DFT results

HSE06 run on Zn6S5Se [Pm], V_S^0 defect (site 4 of 5), pure-element reservoirs, 24-atom supercell finished: formation energy = 4.08 eV
PET-OMat-S (machine-learned potential) run on Hf5AlSn2 [C2/c], V_Hf^0 defect (6-fold site), pure-element reservoirs, 32-atom supercell finished: formation energy = 1.46 eV
r²SCAN run on MgZn7S5Se3 [Cm], neutral S vacancy (site 5 of 5), 32-atom cell, from the pure elements finished: formation energy = 4.20 eV
r²SCAN run on ScPtPd2 [P4/mmm], V_Pd^0 defect, pure-element reservoirs, 32-atom supercell finished: formation energy = 1.72 eV
LDA run on Ge5Si2C [Cmm2], Ge_i^0 defect, pure-element reservoirs, 32-atom supercell (remark: doubtful: it includes the strain energy of another functional's geometry) finished: formation energy = 1.37 eV
SCAN+rVV10 run on K3Nb2BiO9 [P-3m1], neutral Nb vacancy, 30-atom cell, from the pure elements (remark: doubtful: it includes the strain energy of another functional's geometry) finished: formation energy = 17.46 eV
r²SCAN+D3(BJ) run on AlBNP [R3m], V_P^0 defect, pure-element reservoirs, 64-atom supercell finished: formation energy = 5.09 eV
r²SCAN run on CaAg2Zn9 [C2/m], V_Zn^0 defect (site 3 of 3), pure-element reservoirs, 36-atom supercell (remark: doubtful: a label or description may not fit the structure that was computed) finished: formation energy = 0.33 eV
BEEF-vdW run on TiNbWN3 [P3m1], neutral Ti-on-W antisite, 24-atom cell, from the pure elements finished: formation energy = -2.84 eV
r²SCAN+D3(BJ)-ATM run on Zr2VSe6, Zr_V^0 defect in a sheet, pure-element reservoirs, 36-atom supercell (remark: doubtful: it includes the strain energy of another functional's geometry) finished: formation energy = -2.63 eV
r²SCAN+SOC run on Hf4MoPd3 [P4/mmm], Mo_Hf^0 defect (8-fold site), pure-element reservoirs, 32-atom supercell (remark: doubtful: it includes the strain energy of another functional's geometry) finished: formation energy = 1.67 eV
PBEsol run on TiVGe [I4/mmm], Ti_Ge^0 defect, pure-element reservoirs, 30-atom supercell finished: formation energy = 3.50 eV
r²SCAN run on CaZnIn [P31m], V_Zn^0 defect, pure-element reservoirs, 27-atom supercell finished: formation energy = 0.97 eV
LDA run on Sc3HfZn4 [P4/mmm], neutral Sc-on-Hf antisite, 32-atom cell, from the pure elements (remark: doubtful: it includes the strain energy of another functional's geometry) finished: formation energy = -0.36 eV
mBEEF run on Ta3Nb2N5 [P-6m2], N_i^0 defect, pure-element reservoirs, 40-atom supercell (remark: doubtful: it includes the strain energy of another functional's geometry) finished: formation energy = 4.24 eV
PBEsol run on CaAgF4 [C2/c], V_Ag^0 defect, pure-element reservoirs, 24-atom supercell finished: formation energy = 1.66 eV
PBEsol run on In6Ga2As7Sb [Cm], Sb_In^0 defect (site 3 of 6), pure-element reservoirs, 48-atom supercell finished: formation energy = 1.77 eV
r²SCAN+rVV10 run on Sc2GeO5 [C2/c], V_O^0 defect (site 5 of 8), pure-element reservoirs, 48-atom supercell finished: formation energy = 4.65 eV
HSE06 run on Ra2FeTaO6 [Fm-3m], neutral Ra vacancy, 40-atom cell, from the pure elements (remark: not the ground state; doubtful: it includes the strain energy of another functional's geometry) finished: formation energy = 10.28 eV
PBEsol run on Co2Ga2Sn [P-3m1], neutral Ga vacancy, 30-atom cell, from the pure elements finished: formation energy = 2.34 eV
r²SCAN run on PtNi6AgAl8 [Cmmm], V_Ni^0 defect (site 3 of 3), pure-element reservoirs, 32-atom supercell finished: formation energy = 1.19 eV
HSE06 run on CrNiP [P-62m], V_P^0 defect (9-fold site), pure-element reservoirs, 27-atom supercell (remark: doubtful: it includes the strain energy of another functional's geometry) finished: formation energy = 2.57 eV
SevenNet-l3i5 (machine-learned potential) run on CdSbO3 [R3], V_Cd^0 defect (site 2 of 2), pure-element reservoirs, 30-atom supercell finished: formation energy = 0.93 eV
SG4 run on In5PAsSb3 [Imm2], V_In^0 defect (site 4 of 5), pure-element reservoirs, 30-atom supercell (remark: doubtful: it includes the strain energy of another functional's geometry) finished: formation energy = 2.71 eV